Q: What does PBEsol give for B diffusing along the Rh(111)/TiN(111) CSL interface (N termination) (domain-matched at 16:13 surface unit cells, 13.9° twist, TiN carrying strains of -0.4% and -0.4%) (remark: the same calculation in r2SCAN missed its lab check; an idealized interface)?
A: The activation energy including any defect formation (along [-101]) is 1.48 eV, the activation energy including any defect formation (along [1-21]) is 1.48 eV, the activation energy in the easiest direction minus the bulk's is -0.83 eV and the activation energy in the easiest direction minus the bulk's, plus the segregation energy is -1.05 eV.

Task: estimate the r2SCAN ΔSCF on r2SCAN+rVV10 geometries result for a C atom (bonded to O and 2 C; one of 3 alike) of intact adsorbed Ir(acac)3 on bare Ir(111) slab (coverage = 0.63/nm2) (remark: not checked against measurements; a charge-transfer final state, so the main line may lie higher).
Answer: core-level C 1s binding-energy shift (relative to C bonded to O and 2 C in gaseous Ir(acac)3, after adding the adsorbate-free surface's work function) 0.16 eV and final-state (screening) part of the C 1s shift (relative to C bonded to O and 2 C in gaseous Ir(acac)3, after adding the adsorbate-free surface's work function) -1.91 eV

Q: What does PBE0-D3(BJ)/SMD//B3LYP-D4 give for the aqueous cleavage of the Si-C bond of Si(OH)-CH2 at a corner of the cage Si4(CH2)6, whose other corners bear H (a cluster model of SiC) by acid hydrolysis with H3O⁺ (3 additional explicit water molecules, 1 M etchant, dissociative pathway) (remark: this method missed its lab check; probably too high, as the hydronium must stay beside the bond)?
A: The Gibbs energy of the reactant complex relative to the separated reactants (25 °C) is 23.0 kJ/mol, the Gibbs energy of the first transition state relative to the separated reactants (Si-C breaks and 3 H transfers, 25 °C) is 150.7 kJ/mol, the Gibbs energy of the intermediate relative to the separated reactants (with the bond broken and nothing in its place, 25 °C) is 68.4 kJ/mol and the Gibbs energy of the product complex relative to the separated reactants (25 °C) is -34.9 kJ/mol.

Task: estimate the HSE06-D3//r2SCAN+rVV10 result for NF3 on the bare (110) surface of rutile SnO2 (coverage 0.78 per nm², reacted: split into NO (with O from the surface, unbound) and 3 × F (on Sn), 3 F-N bonds opened) (remark: not checked against measurements; depends on the slab's thickness; other products may be lower).
Answer: reactive adsorption energy from the gas (negative if exothermic) -6.09 eV

Q: What does r2SCAN+rVV10 give for bare Au(111) following oxygen adsorption, 1.1 × 10¹⁴ cm⁻² O added (A = 0.87 nm² per surface cell) (remark: from a provisional projection)?
A: The mean O-Au ICOHP (added O bonded to 3 Au, in an fcc hollow) is -2.21 eV and the mean O-Au bond order ICOBI (added O bonded to 3 Au, in an fcc hollow) is 0.32.

Q: What does HSE06 give for N replacing O adjacent to H in an interstitial position in α-quartz GeO2 (ground-state structure at each charge state q) (remark: not checked against measurements)?
A: The change in formation energy at a hydrostatic volume change of -1.5% (charge 0) is 16 meV, the change in formation energy at a hydrostatic volume change of +1.5% (charge 0) is -16 meV, the change in formation energy at -2% biaxial strain in the (001) plane (charge 0) is 32 meV, the change in formation energy at +2% biaxial strain in the (001) plane (charge 0) is -36 meV, the change in formation energy at -1% strain under uniaxial stress along [100] in the most favourable orientation (charge 0) is -3 meV and the change in formation energy at +1% strain under uniaxial stress along [100] in the most favourable orientation (charge 0) is -23 meV.

Q: What does rev-vdW-DF2 give for the band of the bend of OH bonded to Ga and In (the 4th highest in wavenumber of 4 such; 2 modes per cell) at the reacting site after the step O-H* + WF6 → O-WF5* + HF on amorphous InGaZnO4 slab bearing 6.9 OH per square nanometer of surface (A_cell = 1.2 nm²) (remark: not checked against measurements; one small patch, and a learned potential made the glass; the product may have lower forms)?
A: The infrared intensity (per cell, field normal to the surface) is 8.7 km/mol.

Task: estimate the PBEsol ΔSCF on r2SCAN+rVV10 geometries result for a surface Si atom (bonded to 3 N, and to O of the adsorbate; 0.3 Å below the adsorbate-free surface's top heavy atom) beside reacted Mo(CO)6 (split into C5MoO5 (on N and Si) and CO (on N and Si)) on adsorbate-free β-Si3N4(0001) (coverage = 0.67/nm2) (remark: its lab check passed, but had no case like this; the surface is metastable, as it has a lower form; other products may be lower).
Answer: core-level Si 2p3/2 binding energy (from the vacuum level of the adsorbate-free surface, calibrated to one measured line) 106.93 eV and core-level Si 2p3/2 binding-energy shift (relative to the substrate's own line) 0.20 eV

Q: What does HSE06 on r2SCAN geometries give for an In atom (neighbours O at 2.09, 2.10, 2.15, 2.16, 2.26 and 2.39 Å; nearest metal In at 3.06 Å; 4.87 Å from the defect) at an O vacancy with one H 2.4 Å away (charge 0; as H on metal; the missing O was bonded to 2 In and 1 Ga; the metals nearest to the vacant site are Ga at 1.7 Å, In at 2.0 Å, In at 2.6 Å, In at 3.1 Å and Ga at 3.5 Å) in non-crystalline In-Ga oxide of metal composition In:Ga = 1:2 (remark: not checked against measurements; a learned potential made the glass; this method's Ga and In couplings were 30 to 70% too small in two measured radicals; the isotropic part lacks core polarization; this form is never the stable one in HSE06)?
A: The isotropic ¹¹⁵In hyperfine coupling is 123 MHz, the principal ¹¹⁵In hyperfine value (smallest in size) is 121 MHz, the principal ¹¹⁵In hyperfine value (middle in size) is 121 MHz and the principal ¹¹⁵In hyperfine value (largest in size) is 129 MHz.

Q: What does r2SCAN+rVV10 give for the reaction SiH2Cl* → SiH2* + Cl* (further dissociation; following SiH2Cl2 → SiH2Cl* + Cl*; the grafted Si is bonded to three W of the surface) on clean (110) surface of W (lateral cell area of 1.13 nm²) (remark: not checked against measurements)?
A: The reaction energy is -0.88 eV.

Task: estimate the PBE0-D3(BJ)//ωB97X-D3(BJ) result for the exchange reaction RhCl3(g) + SiH2Cl2(g) → RhHCl2(g) + SiHCl3(g) (remark: not checked against measurements; a ground state's spin is unsure).
Answer: reaction enthalpy at 298 K -119.7 kJ/mol

Task: estimate the HSE06 result for a Si vacancy near the interface of SiO2 on relaxed Si0.25Ge0.75(001) (1.0 Å into the Si0.25Ge0.75 from interface 1, at a site bonded to 1 Ge + 1 O + 2 Si, Fermi level at the VBM of Si0.25Ge0.75, against Si) (remark: one site in one model; a nearby site is lower; a lower state of another sort isn't counted; includes a wider rearrangement of the stack; its rebonding leaves an atom further out short of a bond; not checked against measurements).
Answer: formation energy (charge 0) 2.53 eV

Task: estimate the HISS result for O vacancy with added H near the amorphous SiO2/amorphous InGaZnO4 interface (a-InGaZnO4 side of interface 2, d = 2.2 Å) (remark: one site in one model; includes a wider rearrangement of the stack; an unsure charge correction; a lower structure may be missing; the passivant doesn't stay bonded at the defect; not checked against measurements).
Answer: passivation reaction energy (negative if exothermic) exchanging atoms with H2 molecules (Fermi level at mid-gap of amorphous InGaZnO4) -2.61 eV

Task: estimate the RPBE ΔSCF on r2SCAN+rVV10 geometries result for an O atom (bonded to C) of intact adsorbed COS on bare Ru(0001) slab (coverage = 0.99/nm2) (remark: its lab check passed, but had no case like this; at best metastable, as a reacted form is lower).
Answer: core-level O 1s binding energy (from the Fermi level, calibrated to one measured line) 532.67 eV

Task: estimate the PBEsol on HSE06 geometries result for F replacing O in zircon-type ZrSiO4 (charge 0, spin 1/2, about Cs symmetry, nucleus: Zr with 7 O at 2.12 to 2.34 Å, with the most spin) (remark: hardly checked against measurements for such a metal; this charge is never the stable one; much of the isotropic part may be the PAW potential's error; the isotropic part is numerically unsure by about 3 MHz; the orbital term is left out, and may be large; the isotropic part lacks core polarization).
Answer: isotropic ⁹¹Zr hyperfine coupling a 69.5 MHz

Task: estimate the HSE06 result for Cl in an interstitial position in Si (charge 0, spin 1/2, about C2 symmetry, nucleus: Si with 4 Si at 2.35 to 2.36 Å, 3.25 Å from the atom with the most spin, mean of 2 alike) (remark: the cell is far too small for this state; sensitive to the k-mesh).
Answer: net spin on the atom (in its Voronoi cell) 0.012 electrons, net s spin on the atom (in its PAW sphere) 0.002 electrons and net d spin on the atom (in its PAW sphere) 0.001 electrons

Q: What does PBEsol ΔSCF on HSE06 geometries give for an O atom (bonded to 2 Si at 1.63 to 1.98 Å and 1 Hf at 2.16 Å; 2.5 Å from the defect's centre; 0.7 Å into the amorphous SiO2 from the interface) at interstitial H (charge -1; 3.1 Å into the amorphous SiO2 from the interface) in a stack of monoclinic HfO2(001) film on an amorphous SiO2 substrate (remark: atoms' shifts narrowly missed their lab check; one small model of the interface)?
A: The core-level O 1s binding-energy shift (relative to the same atom without the defect) is 0.47 eV, the initial-state part of the O 1s shift (relative to the same atom without the defect) is 0.40 eV and the final-state (screening) part of the O 1s shift (relative to the same atom without the defect) is 0.07 eV.

Task: estimate the HSE06 on r2SCAN geometries result for an O atom (bonded to 3 Ga; 3.15 Å from the defect) at an O vacancy holding two H (charge +2; as one H on metal and a hydroxyl; the missing O was bonded to 3 Ga; nearest metals Ga at 1.8 Å, Ga at 1.8 Å, Ga at 2.3 Å, Ga at 2.9 Å and Ga at 3.3 Å) in amorphous Ga2O3 (remark: such values missed their lab check; a learned potential made the glass).
Answer: quadrupole coupling C_Q of ¹⁷O 6.08 MHz

Q: What does r2SCAN+rVV10 give for HfO2 in the tetragonal P42/nmc phase with 3.12% yttrium and 3.12% phosphorus substitution on the cation sublattice (zero stress, one Hf30YPO64 special quasirandom structure (SQS))?
A: The volume per cation site is 33.15 Å³.

Q: What does HSE06 on r2SCAN geometries give for nickel on the gallium sublattice at the P-core 90° Shockley partial dislocation in GaP [F-43m] (Burgers vector 1/6⟨112⟩, line along ⟨110⟩, glide plane (111), core structure: glide set, with the double-period reconstruction, one defect per 15.4 Å of line) (remark: not checked against measurements; includes the potential of a charged line, which depends on the cell)?
A: The transition level above the bulk valence band (-1/-2, at the core) is 0.83 eV.

Task: estimate the HSE06 result for Sn replacing Se in orthorhombic GeSe (remark: a charge may not be stable).
Answer: transition level above valence band (+4/+2) 0.18 eV and transition level below conduction band (+4/+2) 1.18 eV

Task: estimate the r2SCAN+rVV10 result for a C atom (in C2H5; bonded to 3 H and C) of reacted GaEt3 (split into C4H10ClGa (with Cl from the slab, on Cl) and C2H5 (on Ge)) on Si0.5Ge0.5(100)-(2×1) slab whose dimer atoms each carry one Cl (coverage = 0.82/nm2) (remark: one random arrangement of the alloy; other products may be lower).
Answer: bond length C-H 1.09 Å, bond length C-C 1.52 Å and height above the adsorbate-free surface's top heavy atom 0.9 Å

Task: estimate the PBEsol ΔSCF on r2SCAN+rVV10 geometries result for a W atom (bonded to 6 F, and to O of the surface) of intact adsorbed WF6 on bare monoclinic ZrO2(-111) (coverage 0.75 per nm²) (remark: its lab check passed, but had no case like this; its calibration, in a metal, may not carry over; at best metastable, as a reacted form is lower; less sure, as electrons probably drifted into a level that the hole pulls down; functionals disagree widely; less sure for a transition metal in a compound).
Answer: core-level W 4f7/2 binding energy (from the vacuum level of the adsorbate-free surface, calibrated to one measured line) 42.07 eV

Q: What does r2SCAN on HSE06 geometries give for Nb replacing Hf adjacent to F in an interstitial position in monoclinic HfO2 [P21/c] (charge -1, spin 1/2, about C1 symmetry, nucleus: O with 2 Hf at 2.04 to 2.05 Å and 1 Nb at 2.09 Å, 2.09 Å from the atom with the most spin)?
A: The net spin on the atom (in its Voronoi cell) is 0.032 electrons.